DFT results

Within HSE06, Mn on Si's site in beta-Si3N4 [P63/m] (charge -1, spin 2, about Cs symmetry, nucleus: Si with 4 N at 1.69 to 1.75 Å, 3.1 Å from the atom with the most spin, mean of 2 alike) (remark: the isotropic part lacks core polarization) is found to have a ²⁹Si A-tensor principal component of least magnitude of -4.31 MHz, a middle principal silicon-29 HFC value by magnitude of -4.67 MHz and a ²⁹Si A-tensor eigenvalue of greatest magnitude of -6.44 MHz.
Within optB88-vdW//rev-vdW-DF2, N(CH3)3 adsorbed on the Rh(111) surface precovered with 9.9 × 10^14 AlCl/cm² (1.01 nm² of surface per periodic cell) (remark: the same calculation in rev-vdW-DF2 missed its lab check on clean surfaces; it binds differently on the clean surface) is found to have a ΔE_ads relative to the clean surface (positive = weaker adsorption) of 0.89 eV.
Within optB88-vdW//rev-vdW-DF2, the surface step IrF6* + AlCl3* → IrF5* + AlCl3F* on the Al/Ir-terminated (110) face of IrAl (remark: this method puts whole depositions too far uphill; the surface itself rearranges) is found to have a ΔE of reaction with adsorbates at infinite separation of -2.34 eV.
Within HSE06 on r2SCAN geometries, a Zn atom (neighbours O at 2.02, 2.04, 2.06, 2.18 and 2.19 Å; nearest metal In at 3.01 Å; 2.25 Å from the defect) at interstitial H (charge +1; as a hydroxyl; nearest metals Zn at 2.2 Å, In at 2.6 Å, Ga at 2.7 Å, In at 2.8 Å and Ga at 2.9 Å) in InGaZnO4 (amorphous) (remark: such values missed their lab check; a learned potential made the glass) is found to have a ⁶⁷Zn NMR quadrupolar coupling parameter C_Q of -14.9 MHz and a η (EFG) of 0.67.